First-principles data

beta-silicon nitride in P63/m, silicon-on-nitrogen antisite defect paired with an interstitial hydrogen atom, charge -1, spin 1/2, on the N site with 3 Si at a mean 1.74 Å, about C1 symmetry, nucleus: Si with 3 N at 1.71 to 1.79 Å and 1 Si at 2.14 Å, 2.14 Å from the atom with the most spin / r2SCAN on HSE06 geometries (remark: this charge is never the stable one) / integrated spin magnetization in the atom's Voronoi volume 0.027 electrons
4H-silicon carbide in P63mc, copper substituting for silicon, 4H polytype, charge -1, spin 1, on the hexagonal site of Si, about C3v symmetry, nucleus: Si with 4 C at 1.82 to 1.90 Å, 3.04 Å from the atom with the most spin, mean of 3 alike / DD-PBE0 on HSE06 geometries (remark: not fully relaxed) / integrated spin magnetization in the atom's Voronoi volume 0.008 electrons
HfZrO4 (HZO) in Pc, copper substituting for hafnium, polar orthorhombic phase, Hf and Zr in alternate (001) planes, charge -1, spin 1, about C1 symmetry, nucleus: Hf with 7 O at 2.03 to 2.32 Å, 3.71 Å from the atom with the most spin / DD-PBE0 on HSE06 geometries / integrated spin magnetization in the atom's Voronoi volume 0.001 electrons
Si2N2O (disilicon dinitride oxide) in Cmc21, iron substituting for silicon, charge +1, spin 3/2, about C1 symmetry, nucleus: Si with 1 O at 1.61 Å and 3 N at 1.71 to 1.75 Å, 3.04 Å from the atom with the most spin / r2SCAN on HSE06 geometries (remark: the ground state is unsure) / integrated spin magnetization in the atom's Voronoi volume 0.015 electrons
Si (silicon), substitutional tin dopant paired with a native silicon interstitial, charge +1, spin 1/2, about Cs symmetry, nucleus: Si with 4 Si at 2.35 to 2.36 Å, 4.5 Å from the atom with the most spin, mean of 2 alike / PBEsol on HSE06 geometries (remark: this charge is never the stable one) / integrated spin magnetization in the atom's Voronoi volume 0.020 electrons
alpha-quartz silica, silicon vacancy defect, charge -3, spin 1/2, about C1 symmetry, nucleus: Si with 4 O at 1.61 to 1.62 Å, part of the defect, 3.88 Å from the atom with the most spin / DD-PBE0 on HSE06 geometries (remark: HSE06, which gave the structure, may spread the hole too far) / integrated spin magnetization in the atom's Voronoi volume 0.000 electrons
beta-gallium oxide in C2/m, zinc substituting for gallium, charge +1, spin 1, on the Ga site with 4 O at a mean 1.84 Å, about Cs symmetry, nucleus: Ga with 6 O at 1.92 to 2.06 Å, 2.04 Å from the atom with the most spin, mean of 2 alike / DD-PBE0 on HSE06 geometries / integrated spin magnetization in the atom's Voronoi volume -0.005 electrons
HfO2 in Pca21, vacancy of O next to a vacancy of O, charge +1, spin 1/2, on the O site with 3 Hf at a mean 2.10 Å and the O site with 4 Hf at a mean 2.18 Å, about C1 symmetry, nucleus: Hf with 6 O at 2.04 to 2.22 Å, 6.5 Å from the atom with the most spin / hybrid DFT (HSE06) (remark: the electron may be partly the host's own) / integrated spin magnetization in the atom's Voronoi volume 0.096 electrons / s contribution to the site's PAW-sphere spin magnetisation 0.002 electrons / site-projected net spin of p character (PAW sphere) 0.003 electrons / d contribution to the site's PAW-sphere spin magnetisation 0.042 electrons
zinc-blende SiGe in F-43m, silicon vacancy defect paired with an interstitial hydrogen atom, an ordered alloy, charge 0, spin 1/2, about Cs symmetry, nucleus: Si with 4 Ge at 2.40 Å, 6.05 Å from the atom with the most spin / PBEsol on HSE06 geometries / integrated spin magnetization in the atom's Voronoi volume 0.016 electrons
InGaZnO4 (IGZO) in P2/m, silicon substituting for gallium paired with an indium vacancy defect, Ga and Zn ordered in rows, charge -1, spin 1/2, on the In site with 6 O at a mean 2.19 Å, about C1 symmetry, nucleus: In with 6 O at 2.13 to 2.23 Å, 5.1 Å from the atom with the most spin / DD-PBE0 on HSE06 geometries / integrated spin magnetization in the atom's Voronoi volume 0.000 electrons
anatase titanium dioxide, iron substituting for titanium, charge +1, spin 3/2, about D2d symmetry, nucleus: Fe with 6 O at 1.85 to 1.86 Å, part of the defect and with the most spin / r2SCAN on HSE06 geometries (remark: a lower, rearranged state exists) / integrated spin magnetization in the atom's Voronoi volume 2.542 electrons
monoclinic zirconia, interstitial fluorine atom paired with an interstitial hydrogen atom, charge -1, spin 1/2, about C1 symmetry, nucleus: Zr with 7 O at 2.05 to 2.28 Å, 5.74 Å from the atom with the most spin / PBEsol on HSE06 geometries (remark: this charge is never the stable one) / integrated spin magnetization in the atom's Voronoi volume 0.009 electrons